Calculated properties

DFT (r2SCAN) gives Li2SbPO2F6 (P1) a number of electrons in occupied 5s states per Sb atom of 1.6, an antimony 5s band centre (filled states only, valence band top at zero) of -5.28 eV, a number of electrons in occupied 5p states per Sb atom of 1.2, an antimony 5p band centre (filled states only, valence band top at zero) of -3.81 eV, a number of electrons in occupied 3p states per P atom of 1.0 and a phosphorus 3p band centre (filled states only, valence band top at zero) of -5.61 eV.
r2SCAN+rVV10 gives C8H9BO5 (P-1) a density of states effective mass for electrons of 5.7 m_e, a Nc at room temperature of 3.4e+20 cm^-3, a spacing of the two lowest CBs of 0.04 eV, a mh* of 3.3 m_e, a hole DOS effective mass of 5.3 m_e and a valence-band effective DOS at room temperature of 3e+20 cm^-3.
r2SCAN+rVV10 gives Bi5YLa4 (I4/m) a plasma frequency of 1.24 eV, a root-mean-square Fermi velocity of 4.77 ×10⁵ m/s, a resistivity–mean free path product (ρλ) of 158 ×10⁻¹⁶ Ω m², a lowest Drude plasma frequency of 1.22 eV, a maximum plasma energy ħω_p of 1.24 eV and a ρ × λ (best axis) of 157 ×10⁻¹⁶ Ω m².
DFT (r2SCAN) predicts that Ga3La2Si (Fmmm) has a zz component of the Si electric-field-gradient tensor in its principal axis system of -1.62 ×10²¹ V/m² and an asymmetry parameter of the electric field gradient at Si of 0.04.
hybrid DFT (HSE06) predicts that K2CrP2S7 (C2/m) has a theoretical smallest valence-to-conduction band separation at the same k-point of 2.52 eV.
r2SCAN+U gives Ni4CdO8 (R-3m) a magnetization M of 0.00 Bohr magnetons per atom.
r2SCAN+SOC predicts that TiPdSr2O6 (I4/m) has a spin splitting of the valence band of 0.00 meV, a valence-band spin-splitting constant of 0.00 eV Å, a SOC-induced conduction-band spin splitting of 0.00 meV and a k-linear conduction-band spin-splitting coefficient of 0.00 eV Å.
hybrid DFT (HSE06) predicts that OsNiBa2O6 (P-3m1) has a theoretical smallest valence-to-conduction band separation at the same k-point of 1.07 eV.
DFT (r2SCAN) gives Au2EuGe2 (I4/mmm) a mean atomic volume of 20.8 Å^3/atom.
DFT (r2SCAN) gives GaS2H (Pna21) an effective hole mass parallel to a of 0.77 m_e, a mh* (∥ b) of 3.3 m_e and a mh* (∥ c) of 3.4 m_e.
r2SCAN+rVV10 predicts that C13H7Cl2FO2 (P21) has a number of electrons in occupied 2p states per C atom of 2.7, a carbon 2p band centre (filled states only, valence band top at zero) of -5.00 eV, a number of electrons in occupied 1s states per H atom of 0.7, a hydrogen 1s band centre (filled states only, valence band top at zero) of -5.84 eV, a number of electrons in occupied 2p states per O atom of 4.4 and an oxygen 2p band centre (filled states only, valence band top at zero) of -4.19 eV.
DFT (r2SCAN) predicts that ZnFe4Ti3 (P4/mmm) has a ΔHf of -0.12 eV/atom.
DFT (r2SCAN) predicts that the Mössbauer signal from 119Sn nuclei in Sn2Ca3Sr (Pmc21) has an average isomer shift relative to CaSnO3 or SnO2 of 1.80 mm/s.
DFT (r2SCAN) predicts that MoNb2TaTi (P21/m) has an average Ti Bader charge of 0.94 e, an average Ta Bader charge of -0.09 e, an average Nb Bader charge of 0.11 e and an average Mo Bader charge of -1.07 e.
r2SCAN+U predicts that CuAgCa2F8 (P-1) has a zz component of the Ag electric-field-gradient tensor in its principal axis system of -13.5 ×10²¹ V/m², an asymmetry parameter of the electric field gradient at Ag of 0.42, a zz component of the Ca electric-field-gradient tensor in its principal axis system of 0.74 ×10²¹ V/m², an asymmetry parameter of the electric field gradient at Ca of 0.53, a magnitude of the Ca quadrupole coupling constant of 0.734 MHz and a position of the highest-frequency peak in the calcium NQR spectrum of 0.153 MHz.
DFT (r2SCAN) predicts that NpCdLaO6 (P-31c) has a mean atomic volume of 15.6 Å^3/atom.